Calculated properties

V3PN (Cmcm) / DFT (r2SCAN) / volume: 11.0 Å³/atom
BCo3MgSi (P-62m), without spin polarization / DFT (r2SCAN) / volume: 10.3 Å³/atom